First-principles data

| Compound | Case | Functional | Remark | Molecular adsorption energy (negative if bound) [eV] |
|---|---|---|---|---|
| Ru (0001), bare | (cyclopentadienyl)tris(dimethylamido)hafnium adsorbed on a full inhibitor layer of butyl(dimethylamino)dimethylsilane (bound by SiMe2(nBu)(NMe2) → SiC8H20N* + ½ H2; 1.9 per nm²), slab cell with a surface area of 1.57 nm² | r2SCAN+rVV10 | not checked against measurements | -0.78 |
| amorphous HfO2 with 6.7 OH per nm² | H2O adsorbed on a full inhibitor layer of 1,2,4-triazole (bound by triazole + OH* → C2H2N3* + H2O; 4.2 per nm²), 1.19 nm² cell | optB88-vdW//r2SCAN+rVV10 | r2SCAN+rVV10 missed its lab check on layers' densities and losses; one patch of a glass that a learned potential made | -0.92 |
| methyl-functionalized amorphous SiO2 (model of SiOCH) with 2.8 Si-CH3/nm² and 1.4 OH/nm² | bis(N,N'-diisopropylacetamidinato)cobalt adsorbed, slab cell with a surface area of 1.45 nm² | optB88-vdW//r2SCAN+rVV10 | not checked against measurements; one patch of a glass that a learned potential made; the slab may have a lower form | -1.45 |
| amorphous Si3N4 with F and NH surface densities of 4.3 and 4.3 nm⁻², respectively | bis(ethylcyclopentadienyl)ruthenium adsorbed, slab cell with a surface area of 1.16 nm² | ωB97M-V//r2SCAN+rVV10 | not checked against measurements; crowded by its periodic images; one patch of a glass that a learned potential made; the slab has a lower form | -0.98 |
| W (110), bare | bis(ethylcyclopentadienyl)ruthenium adsorbed on a full inhibitor layer of aniline (bound by aniline → C6H6N* + ½ H2; 2.7 per nm²), less one molecule per cell,, slab cell with a surface area of 1.48 nm² | optB88-vdW//r2SCAN+rVV10 | not checked against measurements | -1.18 |
| clean (100)-oriented TiN surface | diethylzinc adsorbed on a full inhibitor layer of butanethiol (bound by BuSH → C4H9S* + ½ H2; 5.6 per nm²), slab cell with a surface area of 1.78 nm² | r2SCAN+rVV10 | not checked against measurements; its electronic state is in doubt; the reference layer relaxed to a lower form | -0.42 |
| Cu (111), bare | (tert-butylimido)tris(dimethylamido)tantalum adsorbed on a full inhibitor layer of butanethiol (bound by BuSH → C4H9S* + ½ H2; 6.1 per nm²), less one molecule per cell,, slab cell with a surface area of 1.48 nm² | optB88-vdW//r2SCAN+rVV10 | not checked against measurements | -0.94 |
| OH-terminated a-MoO3 (4.1 OH/nm²) as a model for molybdenum native oxide | bis(ethylcyclopentadienyl)ruthenium adsorbed on a full inhibitor layer of butanethiol (bound by BuSH + OH* → C4H9S* + H2O; 4.1 per nm²), slab cell with a surface area of 1.46 nm² | optB88-vdW//r2SCAN+rVV10 | not checked against measurements; one patch of a glass that a learned potential made | -1.21 |